compound & case & method & remark & shortest V–N interatomic distance involving the solute [Å] & shortest V–Cu interatomic distance involving the solute [Å] & Bader charge of the vanadium solute [e] & atomic magnetic moment of the V solute, Hirshfeld partitioning [Bohr magnetons] & Voronoi polyhedral volume of the V solute atom [Å3] \\
\hline
V at the Cu(111)/TiN(111) coincidence interface with N-terminated TiN & solute at its lowest-energy site, one per 0.66 nm², with TiN strained -2.4% and -2.4% to fit a 4:3 surface-cell match at 30° rotation & r2SCAN & an idealized interface, with no sites tried inside the TiN; the two sides sheared, so it depends on the coverage & 1.88 & 2.53 & 1.49 & 0.85 & 10.5 \\